amorphous InGaZnO$_{4}$ quenched at 3 K/ps, Ga atom (with a share of the trapped electrons; neighbours O at 1.90, 1.91 and 1.95 Å; nearest metal In at 2.73 Å; 2.55 Å from the defect) at an O vacancy holding one H (charge -1; as H on metal; the missing O was bonded to 3 Ga; nearest metals Ga at 1.9 Å, Ga at 2.4 Å, Ga at 2.5 Å, Ga at 2.7 Å and Zn at 3.4 Å) / r2SCAN ΔSCF (remark: not checked against measurements; a learned potential made the glass; it may ionize in a larger cell; metals trap two of the electrons, and in HSE06 such forms are almost never as stable as charge +1; without the cell's charged background, about 0.2 eV higher per unit of positive charge) / gallium 2p core-level binding energy minus its mean value in the film without defects -0.75 eV
amorphous SiO$_{2}$ surface with an OH density of 4.1 nm⁻², reaction O-H* + InMe3 → O-InMe2* + CH4 (InMe3 = trimethylindium) at a full inhibitor layer of (dimethylamino)trimethylsilane (bound by SiMe3(NMe2) + H* → SiC3H9* + C2H7N; 2.8 per nm²), less one molecule per cell,, 1.45 nm² supercell, gas pressure 10 Pa / transition-state theory on r2SCAN+rVV10 (remark: not checked against measurements; one patch of a glass that a learned potential made; the slab has a lower form; with estimated vibrations) / Arrhenius activation energy E$_{a}$ with the adsorbed state as initial state, T = 250 °C 0.65 eV / log10 of the frequency factor for reaction of the adsorbed molecule in s⁻¹ at 250 °C 13.2 / log10 of the surface reaction rate constant relative to the adsorbed state, k in s⁻¹, T = 250 °C 6.9 / log10 of the reverse rate constant in s⁻¹ at 250 °C -5.8 / Arrhenius activation energy for desorption of the gaseous product at 250 °C 0.11 eV / log10 of the pre-exponential factor for product desorption in s⁻¹ at 250 °C 13.2